Calculated properties

crystal  space group  functional  result
MgScIrNi  F-43m  r2SCAN+SOC  D(E) averaged from about 0.2 eV below to about 0.2 eV above E_F 0.345 states/eV per atom
tetragonal ZnTa  No. 123  PET-MAD-S 1.6 (machine-learned potential)  min. optical phonon freq. at Γ (imag. as negative) 158.0 cm-1
trigonal SrNa2O2  No. 164  B1WC  calculated energy gap 4.03 eV
Ba4TeSI2  P2/m  PBEsol  formation energy per atom -1.80 eV atom⁻¹